According to ωB97M-V//PBE0-D3(BJ), the gas-phase reaction ReEt(CO)5 → Re(CO)5 + Et has a reaction enthalpy for bond cleavage at 298 K of 220.1 kJ/mol, a Gibbs free energy of reaction at 298 K and 1 bar of 167 kJ/mol, a Gibbs free energy of reaction at 500 K and 1 bar of 130 kJ/mol and a Gibbs free energy of reaction at 700 K and 1 bar of 93 kJ/mol.
At the ωB97M-V//PBE0-D3(BJ) level, the gas-phase reaction AlH2(NHtBu) → AlH2 + NHtBu (remark: not checked against measurements) shows a reaction enthalpy for bond cleavage at 298 K of 435.1 kJ/mol, a Gibbs free energy of reaction at 298 K and 1 bar of 383 kJ/mol, a Gibbs free energy of reaction at 500 K and 1 bar of 346 kJ/mol and a Gibbs free energy of reaction at 700 K and 1 bar of 310 kJ/mol.
According to PBE0-D3(BJ), the gas-phase reaction SiMe3(NH2) → SiMe2(NH2) + Me has a reaction enthalpy for bond cleavage at 298 K of 367.3 kJ/mol and a reaction entropy at 298 K and 1 bar of 161 J/(mol K).
According to PBE0-D3(BJ), the gas-phase reaction Te(CF3)Cl → TeCl + CF3 (remark: spin-orbit coupling is treated only roughly) has a reaction enthalpy for bond cleavage at 298 K of 190.6 kJ/mol and a reaction entropy at 298 K and 1 bar of 157 J/(mol K).
At the CCSD(T)//PBE0-D3(BJ) level, the gas-phase reaction Cr(CO)5(thf) → Cr(CO)5 + THF (thf: tetrahydrofuran) (remark: the program warned about an electronic state) shows a reaction enthalpy for bond cleavage at 298 K of 111.8 kJ/mol.
At the PBE0-D3(BJ) level, the gas-phase reaction WF3(OH)3 → WF2(OH)3 + F shows a reaction enthalpy for bond cleavage at 298 K of 448.8 kJ/mol and a reaction entropy at 298 K and 1 bar of 154 J/(mol K).
At the CCSD(T)//PBE0-D3(BJ) level, the gas-phase reaction HfCl4(NCMe) → HfCl4 + MeCN (NCMe: acetonitrile) (remark: not checked against measurements) shows a reaction enthalpy for bond cleavage at 298 K of 67.2 kJ/mol.
At the ωB97M-V//PBE0-D3(BJ) level, the gas-phase reaction Pb(OH)3 → Pb(OH)2 + OH (remark: not checked against measurements) shows a reaction enthalpy for bond cleavage at 298 K of 86.9 kJ/mol, a Gibbs free energy of reaction at 298 K and 1 bar of 50 kJ/mol, a Gibbs free energy of reaction at 500 K and 1 bar of 24 kJ/mol and a Gibbs free energy of reaction at 700 K and 1 bar of -2 kJ/mol.
At the ωB97M(2)//PBE0-D3(BJ) level, the gas-phase reaction Mo(OMe)6 → Mo(OMe)5 + OMe (remark: not checked against measurements) shows a reaction enthalpy for bond cleavage at 298 K of 239.1 kJ/mol.
At the r2SCAN-D4//PBE0-D3(BJ) level, the gas-phase reaction Al(NHtBu)3 → Al(NHtBu)2 + NHtBu (remark: not checked against measurements) shows a reaction enthalpy for bond cleavage at 298 K of 381.5 kJ/mol.
At the CCSD(T)//PBE0-D3(BJ) level, the gas-phase reaction AlEt3(NMe3) → AlEt3 + NMe3 shows a reaction enthalpy for bond cleavage at 298 K of 119.5 kJ/mol.
According to CCSD(T)//PBE0-D3(BJ), the gas-phase reaction SePhCl → SeCl + Ph (remark: not checked against measurements) has a reaction enthalpy for bond cleavage at 298 K of 306.8 kJ/mol.
At the PBE0-D3(BJ) level, the gas-phase reaction AsH2(OSiMe3) → AsH2 + OSiMe3 (remark: not checked against measurements) shows a reaction enthalpy for bond cleavage at 298 K of 321.9 kJ/mol and a reaction entropy at 298 K and 1 bar of 162 J/(mol K).
At the ωB97M-V//PBE0-D3(BJ) level, the gas-phase reaction In(CF3)3 → In(CF3)2 + CF3 (remark: not checked against measurements) shows a reaction enthalpy for bond cleavage at 298 K of 246.6 kJ/mol, a Gibbs free energy of reaction at 298 K and 1 bar of 197 kJ/mol, a Gibbs free energy of reaction at 500 K and 1 bar of 160 kJ/mol and a Gibbs free energy of reaction at 700 K and 1 bar of 125 kJ/mol.
At the PBE0-D3(BJ) level, the gas-phase reaction Ga(dmp) → Ga + dmp (dmp: 3-dimethylaminopropyl) (remark: not checked against measurements) shows a reaction enthalpy for bond cleavage at 298 K of 280.8 kJ/mol and a reaction entropy at 298 K and 1 bar of 146 J/(mol K).
According to ωB97M-V//PBE0-D3(BJ), the gas-phase reaction Pt(iPr-amd)2 → Pt(iPr-amd) + iPr-amd (iPr-amd: N,N'-diisopropylacetamidinato) (remark: not checked against measurements) has a reaction enthalpy for bond cleavage at 298 K of 439.8 kJ/mol, a Gibbs free energy of reaction at 298 K and 1 bar of 366 kJ/mol, a Gibbs free energy of reaction at 500 K and 1 bar of 315 kJ/mol and a Gibbs free energy of reaction at 700 K and 1 bar of 266 kJ/mol.
At the CCSD(T)//PBE0-D3(BJ) level, the gas-phase reaction Mg(SH)2 → Mg(SH) + SH (remark: not checked against measurements) shows a reaction enthalpy for bond cleavage at 298 K of 345.4 kJ/mol.
According to CCSD(T)//PBE0-D3(BJ), the gas-phase reaction InH2(NH2) → InH(NH2) + H (remark: not checked against measurements) has a reaction enthalpy for bond cleavage at 298 K of 304.0 kJ/mol.
According to r2SCAN-D4//PBE0-D3(BJ), the gas-phase reaction GaH2(NHMe) → GaH2 + NHMe (remark: not checked against measurements) has a reaction enthalpy for bond cleavage at 298 K of 342.0 kJ/mol.
According to ωB97M-V//PBE0-D3(BJ), the gas-phase reaction Hf(NH2)(NMe2)3 → Hf(NH2)(NMe2)2 + NMe2 (remark: not checked against measurements) has a reaction enthalpy for bond cleavage at 298 K of 390.1 kJ/mol, a Gibbs free energy of reaction at 298 K and 1 bar of 336 kJ/mol, a Gibbs free energy of reaction at 500 K and 1 bar of 298 kJ/mol and a Gibbs free energy of reaction at 700 K and 1 bar of 261 kJ/mol.
At the r2SCAN-D4//PBE0-D3(BJ) level, the gas-phase reaction SiMe2Cl2 → SiMeCl2 + Me shows a reaction enthalpy for bond cleavage at 298 K of 359.8 kJ/mol.
At the CCSD(T)//PBE0-D3(BJ) level, the gas-phase reaction PCl2(SMe) → PCl2 + SMe (remark: not checked against measurements) shows a reaction enthalpy for bond cleavage at 298 K of 255.7 kJ/mol.
According to r2SCAN-D4//PBE0-D3(BJ), the gas-phase reaction BH2Me → BH2 + Me (remark: not checked against measurements) has a reaction enthalpy for bond cleavage at 298 K of 415.6 kJ/mol.
At the ωB97M(2)//PBE0-D3(BJ) level, the gas-phase reaction Hf(NEtMe)(OMe)3 → Hf(NEtMe)(OMe)2 + OMe (remark: not checked against measurements) shows a reaction enthalpy for bond cleavage at 298 K of 486.8 kJ/mol.
According to CCSD(T)//PBE0-D3(BJ), the gas-phase reaction Ge(NMe2)3(OiPr) → Ge(NMe2)3 + OiPr (remark: not checked against measurements) has a reaction enthalpy for bond cleavage at 298 K of 397.6 kJ/mol.
At the r2SCAN-D4//PBE0-D3(BJ) level, the gas-phase reaction Zr(NMe2)3(dmp) → Zr(NMe2)3 + dmp (dmp: 3-dimethylaminopropyl) (remark: not checked against measurements) shows a reaction enthalpy for bond cleavage at 298 K of 308.1 kJ/mol.
At the ωB97M-V//PBE0-D3(BJ) level, the gas-phase reaction Hf(MeCp)2Me(OMe) → Hf(MeCp)Me(OMe) + MeCp (remark: not checked against measurements) shows a reaction enthalpy for bond cleavage at 298 K of 397.7 kJ/mol, a Gibbs free energy of reaction at 298 K and 1 bar of 326 kJ/mol, a Gibbs free energy of reaction at 500 K and 1 bar of 279 kJ/mol and a Gibbs free energy of reaction at 700 K and 1 bar of 232 kJ/mol.
According to PBE0-D3(BJ), the gas-phase reaction ZrCp(NEt2)3 → ZrCp(NEt2)2 + NEt2 (remark: not checked against measurements) has a reaction enthalpy for bond cleavage at 298 K of 321.6 kJ/mol and a reaction entropy at 298 K and 1 bar of 225 J/(mol K).
According to r2SCAN-D4//PBE0-D3(BJ), the gas-phase reaction TaF4(OtBu) → TaF4 + OtBu (remark: not checked against measurements) has a reaction enthalpy for bond cleavage at 298 K of 444.9 kJ/mol.
At the ωB97M(2)//PBE0-D3(BJ) level, the gas-phase reaction BEtCl2 → BEtCl + Cl (remark: not checked against measurements) shows a reaction enthalpy for bond cleavage at 298 K of 511.6 kJ/mol.
According to ωB97M-V//PBE0-D3(BJ), the gas-phase reaction Bi(OH)3 → Bi(OH)2 + OH (remark: not checked against measurements) has a reaction enthalpy for bond cleavage at 298 K of 328.4 kJ/mol, a Gibbs free energy of reaction at 298 K and 1 bar of 279 kJ/mol, a Gibbs free energy of reaction at 500 K and 1 bar of 247 kJ/mol and a Gibbs free energy of reaction at 700 K and 1 bar of 215 kJ/mol.
According to ωB97M-V//PBE0-D3(BJ), the gas-phase reaction Sn(OH)2 → Sn(OH) + OH (remark: not checked against measurements) has a reaction enthalpy for bond cleavage at 298 K of 399.9 kJ/mol, a Gibbs free energy of reaction at 298 K and 1 bar of 356 kJ/mol, a Gibbs free energy of reaction at 500 K and 1 bar of 327 kJ/mol and a Gibbs free energy of reaction at 700 K and 1 bar of 298 kJ/mol.